First-principles data

crystal & symmetry & method & result \\
\hline
Hf6Ni16Si7 & Fm-3m & DFT-r2SCAN & calculated band gap with SOC 0.00 eV \\
HfInTi4 & No. 65 & DFT-r2SCAN & number of electrons in occupied 5d states per Hf atom 3.2; centroid of the occupied Hf 5d PDOS (E_F = 0) -1.58 eV; number of electrons in occupied 3d states per Ti atom 2.9; centroid of the occupied Ti 3d PDOS (E_F = 0) -1.23 eV; number of electrons in occupied 5s states per In atom 1.1; centroid of the occupied In 5s PDOS (E_F = 0) -6.39 eV \\
Se3Sn2 & No. 164 & r2SCAN+rVV10 & volume-normalised absorption cross-section of a small spherical particle in water over 400–700 nm 7.4 μm²/μm³; volume-normalised absorption cross-section of a small spherical particle in water over 700–1350 nm 11 μm²/μm³ \\
AuLa5Pt4 & No. 71 & DFT-r2SCAN & daylight transmittance of a 10 nm film 51 %; hyperbolic bandwidth 0.00 eV; average interband ε₂ between 800 and 2500 nm 18 \\